Calculated properties

* Au$_2$GaY$_3$ [P4/mmm]: DFT (PBEsol) E$_f$ -0.79 eV/atom
* AlMn$_2$(1 0 1) surface [I4/mmm], 10.5 Å thick: rMS-RPBEl (remark: doubtful) density of electronic states g(E) within roughly 0.2 eV on either side of the Fermi level 1.067 states/eV per atom
* C$_3$Ge$_5$ [I-42m]: DFT (PBEsol) elastic stiffness constant C$_{44}$ 132.8 GPa, highest Gamma-point phonon wavenumber of the calculated cell 656.6 cm-1, VRH Poisson's ratio 0.200, empirically predicted hardness H$_V$ 15.96 GPa, aggregate compressional wave velocity V$_P$ 6.970 km/s, S-wave velocity of the polycrystalline material 4.267 km/s
* BiGa$_3$(0001) surface [P6$_3$/mmc], 6.9 Å thick: r2SCAN-L (remark: doubtful: it includes the strain energy of another functional's geometry) surface energy per unit area 0.30 J/m^2
* monoclinic LaAlGeO5 [C2/c, No. 15]: r2SCAN-L theoretical largest E$_g$ near the Fermi energy 3.984 eV, theoretical highest occupied to lowest unoccupied eigenvalue gap 3.984 eV
* As$_2$Au$_2$BaCa(11-20) surface [P-3m1], 11.1 Å thick: DFT-LDA theoretical bandgap 0.00 eV
* AlHf$_6$InP$_2$ [Amm2]: r2SCAN meta-GGA density 10.47 g cm⁻³, average distance from each atom to its closest neighbor 2.575 Å, unit-cell edge length a 9.616 Å, length of lattice vector b 3.577 Å, unit-cell parameter c 11.75 Å, average distance from Al to its 8 nearest neighbors 2.905 Å
* ScBiO3 [P21/c], (001) surface, 15.0 Å film: HSE06 hybrid DFT theoretical bandgap 4.07 eV
* monoclinic Ga2SeSTe [Cc, No. 9]: HSE12 median photon energy hν for optical transitions 6.326 eV
* AgCa$_4$Pt$_3$ [R-3m]: DFT (PBEsol) frequency of the lowest Γ-point optical mode (negative values denote imaginary frequencies) 48.88 cm-1
* Al$_2$FeMn [P4/mmm], neutral Fe antisite on the Mn site, pure-element reservoirs, 32-atom supercell: SCAN+rVV10 (remark: doubtful: it includes the strain energy of another functional's geometry) energy of formation -2.02 eV
* AuTi$_4$Zn [P4/mmm], W substitutional on Ti (next to 8 Ti and 4 Zn), sublattice concentration 1/16: r2SCAN+SOC energy of substitution 1.12 eV
* Hf$_4$InMgN$_2$ [P-6m2]: OFR2 density of electronic states g(E) within roughly 0.2 eV on either side of the Fermi level 0.417 states/eV per atom
* C$_2$N$_4$SrZn [P2$_1$/m], neutral Zn monovacancy, 32 atoms per supercell: r2SCAN meta-GGA total spin moment m$_s$ of the cell 1.999 Bohr magnetons, maximum local spin moment 0.155 Bohr magnetons
* BaScAuS3 [P21/m], (010) surface, 9.8 Å film: DFT-LDA (remark: doubtful: it includes the strain energy of another functional's geometry) surface energy per unit area 0.75 J/m^2
* 6R-tantalum(IV) sulfide, Bi substitutional on S (site 4 of 4), sublattice concentration 1/16: SevenNet-0 (machine-learned potential) (remark: doubtful: it includes the strain energy of another functional's geometry) energy of substitution 1.49 eV
* Cd$_2$HgSe$_2$Te(0 1 0) surface [Cm], 4.4 Å thick: SG4 E$_{vac}$ − E$_{CBM}$ 3.65 eV
* TiTe [P4/nmm], neutral Ti vacancy, 32-atom cell: rVV10 density of electronic states g(E) within roughly 0.4 eV on either side of the Fermi level 0.669 states/eV per atom
* Ge$_3$SiSn$_2$ [I-4m2], neutral Ge monovacancy (next to 4 Sn), pure-element reservoirs, 30-atom supercell: rev-vdW-DF2 (remark: doubtful: it includes the strain energy of another functional's geometry) energy of formation 0.62 eV
* body-centered cubic vanadium metal(10-10) surface, 11.1 Å thick: TM work function 4.03 eV [observed: V (Im-3m): work function = 4.44 eV (contact potential)]
* Al$_3$As$_5$In$_5$P$_3$ [Pm], neutral P monovacancy (next to 1 Al and 3 In), 32 atoms per supercell: r2SCAN meta-GGA theoretical highest occupied to lowest unoccupied eigenvalue gap 0.000 eV
* Al$_2$Ti [Pmmn]: r2SCAN meta-GGA unit-cell edge length a 3.085 Å, length of lattice vector b 3.768 Å, unit-cell parameter c 8.456 Å
* Fr2NiCl6 [Fm-3m], neutral Cu interstitial, 36-atom cell, from the pure elements: r2SCAN meta-GGA (remark: doubtful) energy of formation -1.50 eV
* AtBaH [P4/nmm]: PET-MAD-S 1.6 (machine-learned potential) elastic stiffness constant C$_{44}$ 14.69 GPa, VRH Poisson's ratio 0.244, aggregate compressional wave velocity V$_P$ 2.435 km/s, S-wave velocity of the polycrystalline material 1.416 km/s, Debye temperature (elastic) 147.9 K